{"formula": "hexagonal ScSe₂Te₂V", "sg": "No. 187", "case": "phosphorus-for-selenium substitution (P_{Se}), 1 out of 8", "xc": "PET-OMat-S (machine-learned potential)", "remark": "doubtful: it includes the strain energy of another functional's geometry", "substitutional energy [eV]": 0.7}
{"formula": "zincblende CSn(110)", "case": "3.6 Å film with H-terminated surfaces", "xc": "DFT-LDA", "calculated direct band gap [eV]": 3.285}
{"formula": "zinc-blende GaP", "sg": "F-43m", "case": "Fe substituting for Ga, 1 in 16", "xc": "DFT (PBE)", "remark": "doubtful: the moment doesn't fit the electron count, so bands are partly filled on this k-mesh", "net spin magnetisation per cell [μ_B]": 4.214, "maximum spin magnetic moment on a single atom [μ_B]": 2.993}
{"formula": "Tl2CdSnTe4", "sg": "I-42m", "case": "(100) surface, 8.7 Å film", "xc": "PBE0@PBE", "ionization potential [eV]": 6.2}
{"formula": "B2 TiZn", "sg": "No. 221", "xc": "HSE06 hybrid DFT", "calculated band gap [eV]": 0.0}
{"formula": "hexagonal CdH₂O₂", "case": "fluorine-for-oxygen substitution (F_{O}), (0001) biaxial strain ε_∥ = -1.6% (ordered-cell indexing), 1 of 12 sublattice sites", "xc": "PBE+D3(BJ)", "substitutional energy [eV]": 0.0}
{"formula": "rhombohedral CdHgSTe", "sg": "No. 160", "xc": "Stillinger-Weber (force field)", "remark": "without LO-TO splitting", "highest-frequency Γ mode without LO–TO splitting [1/cm]": 328}
{"formula": "face-centered cubic Ag(311)", "case": "12.5-Å-thick slab", "xc": "BLYP", "calculated band gap [eV]": 0.0, "experiment": "bulk Ag (Fm-3m): band gap 0 eV (a metal, no gap)"}